NiAg2Al5 in #160, (11-20) face, 4.3 Å thick film by DFT-HSE06 → spin polarisation in the vicinity of the Fermi level 3.01 %, largest atomic spin magnetic moment 0.683 μ_B
RuIr2Co in #123, (110) face, 5.7 Å thick film by optPBE-vdW (remark: doubtful) → spin polarisation in the vicinity of the Fermi level -30.88 %
Sc5Co4Sn in #123 by N12 (remark: doubtful) → spin polarisation in the vicinity of the Fermi level 5.48 %, largest atomic spin magnetic moment 0.284 μ_B
FeTaTe3 in P21/m, sheet, 2 layers by HSE06+D3(BJ) (remark: doubtful) → spin polarisation in the vicinity of the Fermi level -32.86 %
Y6CuBi2 in P31m by DFT-PBEsol → spin polarisation in the vicinity of the Fermi level -2.25 %, largest atomic spin magnetic moment 0.221 μ_B
Ru5Co in #164, Ag-for-Ru substitution (site 5 of 5), 10% Ag substitution by DFT-PBEsol → spin polarisation in the vicinity of the Fermi level -3.32 %
VIrGa in #189, (10-10) face, 6.2 Å thick film by r2SCAN+rVV10 → spin polarisation in the vicinity of the Fermi level 23.87 %, largest atomic spin magnetic moment 2.013 μ_B
trilayer nickelate La438 by AM05 → spin polarisation in the vicinity of the Fermi level -17.17 %, largest atomic spin magnetic moment 0.252 μ_B
MoVSn2S8 in #156, Br-for-S substitution (site 2 of 8), sublattice concentration 1/32 by HSE06+D3(BJ) (remark: doubtful: the average over energy may be far from the value at the Fermi level itself, and can even change the other way) → spin polarisation in the vicinity of the Fermi level 30.54 %
MnPd3Ga2 in P4/mmm, (110) surface, 4.4 Å film by DFT-PBEsol (remark: doubtful) → spin polarisation in the vicinity of the Fermi level 0.36 %
FeZn2 in Cmcm, (001) surface, 4.2 Å film by DFT-HSE06 → spin polarisation in the vicinity of the Fermi level 19.05 %, largest atomic spin magnetic moment 3.219 μ_B
BiNiF6 in #148 by r2SCAN+rVV10 (remark: doubtful) → spin polarisation in the vicinity of the Fermi level -25.31 %